First-principles data

* (110) surface of molybdenum with a 2×1 superstructure of oxygen in threefold hollows at half-monolayer coverage, surface Mo atom (bonded to O and 10 Mo, and to Cl of the adsorbate; 1.1 Å below the adsorbate-free surface's top heavy atom; one of 2 alike) beside intact adsorbed HfCl4, adsorption density 0.89 nm⁻²: r²SCAN+rVV10 (remark: at best metastable, as a reacted form is lower) bond distance R(Mo–O) 2.20 Å, minimum Mo–Mo bond length 2.55 Å, Mo-Mo bond length (max) 3.26 Å, surface–adsorbate Mo–Cl bond length 2.65 Å